Formula  Symmetry  Case  Theory  Remark  Result
W  Im-3m, no. 229  S randomly substituted for W, N_defects/N_sites = 6.0/100, static ions, directional average  LDA + Kubo-Greenwood on PBEsol geometries  spin-orbit coupling, which is left out, would probably raise it; not fully relaxed  residual electrical resistivity 64.8 micro-ohm cm; ρ_res/c (c = defect concentration) 11 μΩ cm per % of sites
reaction Al(CH3)* + H* → Al* + CH4* on Al-terminated D023-ZrAl3(110)  -  -  rev-vdW-DF2  this method puts whole depositions too far uphill  surface reaction energy ΔE, each adsorbate in its own cell 0.01 eV
InGaZnO4 quenched into the amorphous state at 3 K ps⁻¹  -  O atom (bonded to 2 Ga and 2 Zn; 3.06 Å from the defect) at an O vacancy with one H 2.2 Å away (charge -1; as H on metal; the missing O was bonded to 2 Ga and 1 Zn; the metals nearest to the vacant site are Ga at 1.6 Å, Ga at 1.6 Å, Zn at 2.1 Å, Ga at 3.2 Å and Zn at 3.4 Å)  r2SCAN  such values missed their lab check; a learned potential made the glass; metals trap two of the electrons, and in HSE06 such forms are almost never as stable as charge +1  ¹⁷O quadrupole coupling C_Q (eQV_zz/h) 2.95 MHz; EFG asymmetry parameter η 0.45
wurtzite AlN  P6_3mc, no. 186  Zn–vacancy complex (Zn_Al–V_N), total spin moment of 1 μB in the -1 charge state and 0 μB in the -2 charge state  r2SCAN  one charge would lose its carrier to a band  mass-weighted displacement ΔQ between charge states -1 and -2 1.69 amu^½ Å; largest atom displacement on changing charge state, -1/-2 0.14 Å
free monolayer of h-BN  -  one impact of a neutral 50 eV Ar atom, incident at 75° from the normal, on a line that passes 1.75 Å from N at the top and 1.78 Å from B at the top, slab at 0 K, depths below the host's highest atom, negative above it  r²SCAN molecular dynamics  one trajectory, not a mean  projectile–nearest-atom separation at 108.9 fs 3.70 Å
densified form of amorphous SiO2  -  reaction Si-O + HCl → Si-Cl + H-O of one molecule with one Si-O bond, single reaction site picked for a low TS: breaking bond 1.65 Å, first shell of attacked Si 4 O, first shell of leaving O 2 Si, angle at leaving atom 116°  PBE0-D3(BJ) on r²SCAN+rVV10 geometries  the glass is a bond-switching model  calculated E_g (Γ point, unreacted cell without the molecule) 8.25 eV; calculated Γ-point electronic gap of the cell in the initial state (molecule in place, not yet reacted) 7.80 eV; calculated band gap E_g at Γ for the transition structure 7.50 eV; calculated Γ-point electronic gap of the cell in the reaction's final state 7.81 eV
monoclinic HfO2  -  Si–Cu complex (Si_Hf–Cu_i), charge 0, spin 1/2, about C1 symmetry, nucleus: Cu with 5 O at 2.02 to 2.23 Å, 1 Si at 2.16 Å and 2 Hf at 2.71 to 2.81 Å, part of the defect and with the most spin  HSE06  transition-metal guests' couplings missed their lab check; much of the isotropic part may be the PAW potential's error; the orbital term is left out, and may be large  isotropic ⁶³Cu HFCC 422 MHz
Si(110), with one H on each top Si atom  -  etch step (*Si)(*SiH)2Si• + CCl4(g) → (*Si)(*SiH)2SiCl + CCl3(g) (the dangling bond taking Cl from CCl4), 1.25 nm² cell  HSE06-D3(BJ)//r²SCAN+rVV10  its k-points omit Γ, so the gap may be too wide  calculated energy gap E_g of the thin slab with its surface states prior to the reaction 1.57 eV; slab HOMO energy vs. vacuum before the reaction step -5.28 eV; lowest unoccupied level of the slab relative to the vacuum level before reaction -3.71 eV; calculated gap between the highest occupied and lowest unoccupied levels of the thin slab, surface states included, after the step and loss of any gaseous product 2.52 eV; E_HOMO − E_vac of the slab (after the step, any gaseous product desorbed) -5.72 eV; vacuum-referenced energy of the slab's lowest unoccupied state after reaction and desorption of any volatile product -3.20 eV
β-Ga2O3  C2/m  Ca on Ga's site next to Cl on O's site, charge +2, spin 1, on the Ga site with 4 O at a mean 1.84 Å and the O site with 3 Ga at a mean 1.91 Å, about C1 symmetry, nucleus: Ga with 6 O at 1.88 to 2.07 Å, 3.89 Å from the atom with the most spin  r²SCAN on HSE06 geometries  the isotropic part lacks core polarization; in a test radical the isotropic part was over 25% off the all-electron value  isotropic hyperfine parameter a(⁶⁹Ga) -43.4 MHz; anisotropic part (A∥ − a_iso)/2 of the ⁶⁹Ga hyperfine interaction -0.77 MHz
Ru2Al3  I4/mmm  N at a vacancy of Ru near Ru on Al's site, replacing one 2a Al atom  r2SCAN  not checked against measurements  formation energy relative to that of off-center N on Al's site, at the 2a Al site -0.29 eV
Ga7AlAs8  F-43m  Ta on Ga's site, an ordered alloy, on the 4a site with 4 As neighbours at a mean 2.46 Å, with the pure elements as reservoirs  HSE06  a hybrid suits this metal reservoir poorly; not checked against measurements  midgap formation energy 2.38 eV; stable charge state q at midgap E_F 0.00 e; defect formation energy ΔH_D,q (q = +2, E_F = E_V) 1.58 eV; defect formation energy ΔH_D,q (q = +1, E_F = E_V) 1.75 eV; defect formation energy ΔH_D,q (q = 0, E_F = E_V) 2.38 eV
diffusion of Cu along the Σ11 (113)[1-10] symmetric tilt GB in fcc Ir  -  -  r2SCAN  this method missed its lab check  activation energy for diffusion along [1-10] (including any defect formation energy) 2.72 eV; activation energy for diffusion along [33-2] (including any defect formation energy) 3.80 eV; change in diffusion activation energy from bulk to boundary (direction of lowest activation energy) -1.30 eV; activation enthalpy of s·δ·D_gb relative to volume diffusion, lowest-energy direction -1.53 eV
Ge–Ge bond-breaking reaction of NH4⁺/HF2⁻ with Ge(GeH3)2(OH)-GeH3, a cluster model for germanium, in water  -  direct mechanism with no adduct intermediate, 3 additional explicit waters, preformed etchant complex at 1 mol/L  PBE0-D3(BJ)/SMD//B3LYP-D4  this method missed its lab check; the change with temperature is unreliable; ωB97M-V's barriers for Ge and SiGe are far above those from measured etch rates  base-10 logarithm of the per-bond Eyring rate in s⁻¹ at 80 °C and a pre-associated etchant concentration of 1 mol L⁻¹ -8.0
amorphous InGaZnO_x (In/Ga/Zn molar ratio 1/3/6)  -  O atom (bonded to 1 In and 4 Zn; 3.61 Å from the defect) at interstitial H (charge +1; as a hydroxyl; nearest metals Ga at 2.4 Å, Ga at 2.5 Å, Zn at 2.6 Å, Zn at 2.7 Å and Ga at 2.9 Å)  r2SCAN  not checked against measurements; a learned potential made the glass; without the cell's charged background, about 0.2 eV higher per unit of positive charge; with the core hole its sign may differ  O 1s binding energy shift in the initial-state approximation, relative to the O mean in the pristine film 0.46 eV; O 1s binding energy shift without final-state effects, relative to the same atom in the absence of the defect 0.06 eV
sapphire (Al2O3)  -  Zr–Zr complex (Zr_Al–Zr_Al), charge -1, spin 1/2, about Ci symmetry, nucleus: Al with 6 O at 1.85 to 2.00 Å, 3.55 Å from the atom with the most spin, mean of 2 alike  PBEsol on HSE06 geometries  the isotropic part lacks core polarization  a_iso(²⁷Al) 8.46 MHz; b(²⁷Al) = (A_∥ − A_iso)/2 0.54 MHz
Si–Si bond rupture on H₂O attack in aqueous medium (silicon represented by the cluster Si(SiH3)(OH)2–SiH3)  -  direct mechanism in pure water, no adduct, 4 extra explicit H2O  ωB97M-V/C-PCM//B3LYP-D4  this method missed its lab check  ΔG‡ at 25 °C (maximum rise in G from the reactants or any prior minimum) 95.1 kJ/mol; decadic logarithm of the Eyring–Polanyi rate per bond in s⁻¹ at 25 °C in neat water -3.9